Pb5Ge7 (space group P3, No. 143) | PET-OMAD-S (machine-learned potential) | stiffness matrix element C44: 15.78 GPa
YScN2 (space group P3m1, No. 156), +1% uniaxial strain along [0001] | DFT-PBE | atomic volume: 13.2 Å³ per atom
Ba2ZrTiO6 (space group P4/mmm, No. 123) | DFT-PBEsol | enthalpy of formation: -3.29 eV/atom
HgPSeS2, two-dimensional (2D) nanosheet | HSE06@PBE | ionization energy: 6.49 eV
ScTeCl, sheet | DFT-HSE06 | ionization energy: 7.54 eV
BaSr2MgSi2O8 (space group P-3m1) | HSE06@PBE | computed smallest valence-to-conduction band gap at the same k-point: 6.638 eV
HfMoO5 (space group Pm, No. 6) | DFT-PBE | harmonic mean of the directional hole effective masses: 2.073 m_0
CuBiCl4 (space group Cmmm) | DFT-r2SCAN (remark: without LO-TO splitting) | top zone-centre optical mode: 278 cm⁻¹
TiNbMo2 (space group P2/m) | DFT-PBE | density of states N(E) averaged over approximately EF ± 0.2 eV: 1.131 states/eV per atom | mean Fermi speed: 3.955 10⁵ m/s
Nb4Ni3Zn5 (space group P63/mmc) | DFT-PBE | largest atomic spin magnetic moment: 0.010 μ_B
LiAg2Al (space group P4/mmm, No. 123), +1% biaxial strain in the (001) plane | PBE+SOC | density of states N(E) averaged over approximately EF ± 0.2 eV: 0.258 states/eV per atom | mean Fermi speed: 11.96 10⁵ m/s
Ni4AgAuSn2 (space group P4/mmm), +0.75% biaxial strain in the (001) plane | DFT-PBE | atomic volume: 14.9 Å³ per atom
Sb2AsPO10 (space group C2), -1.5% uniaxial strain along [001] | HSE06@PBE | computed smallest valence-to-conduction band gap at the same k-point: 3.970 eV
Hf2GeSi3 (space group C2) | DFT-PBEsol (remark: without LO-TO splitting) | top zone-centre optical mode: 357 cm⁻¹
Mn2FeNi (space group P4/mmm, No. 123), +0.5% biaxial strain in the (100) plane | DFT-PBE (remark: doubtful) | atomic volume: 10.6 Å³ per atom
SnSi5C2 (space group Cm, No. 8), +3% biaxial strain in the (001) plane, other dimensions held | GFN1-xTB (tight binding) | density of states N(E) averaged over approximately EF ± 0.2 eV: 0.157 states/eV per atom | total energy per atom referenced to zero strain: 21.43 meV/atom | average of the two in-plane principal stresses (tension taken as positive): 6.480 GPa